formula	method	remark	standard deviation over sites of the Fermi level, counted upwards from the conduction band minimum, at which the ion takes two electrons and parts into a neutral O vacancy and a distant ion (charge +1) [eV]
Cl dopant at the O site of amorphous Ga-Zn-O with cation ratio Ga:Zn = 2:1	HSE06 (relaxed in HSE06)	a learned potential made the glass; not checked against measurements	0.37
F on O's site in amorphous Ga-Zn oxide (Ga:Zn = 5:1)	DD-PBE0	a learned potential made the glass; not checked against measurements	0.31